| compound | symmetry | case | method | remark | result |
|---|---|---|---|---|---|
| orthorhombic HgMg2SeTe2 | Imm2 | (100)-oriented surface, 9.0 Å thick film | PET-MAD-S 1.6+D3(BJ) (machine-learned potential) | - | surface energy 0.42 J/m2 |
| GeSSe | - | sheet | DFT-HSE06 | - | theoretical widest DOS gap near the Fermi level EF 0.777 eV; theoretical occupied-unoccupied gap 0.777 eV |
| hexagonal Ni2AsBi | P-6m2 | - | DFT-PBEsol | - | bulk modulus 124 GPa |
| Fe | - | (111) thin film, ~7 Å thick, outermost Fe replaced by Co | LDA (VWN) | - | density of states within about 0.2 eV of the Fermi energy 1.265 states/eV per atom; spin polarisation near the Fermi level -1.38 %; largest local spin magnetic moment μ_spin 2.378 μB |
| clausthalite (PbSe) | - | neutral fluorine in an interstitial position, 32-atom host supercell, Se-rich regime | DFT-r2SCAN | - | energy of formation -1.99 eV |
| tetragonal lanthanum yttrium phosphide (LaY3P4) | I4/mmm | (100)-oriented surface, 5.8 Å thick film | DFT-PBE | - | average nearest-neighbour interatomic distance 2.779 angstrom; vertical distance between the film's topmost and bottommost nuclei 3.208 angstrom; minimum interatomic distance 2.752 angstrom |
| hexagonal Na3Bi | P63/mmc | (0001)-oriented surface, 9.6 Å thick film | DFT (LDA) | - | valence band maximum below the vacuum level 2.64 eV |
| W2GeSi3 | P4mm | (110) surface, 4.6 Å film | rev-vdW-DF2 | doubtful | density of states within about 0.2 eV of the Fermi energy 0.742 states/eV per atom |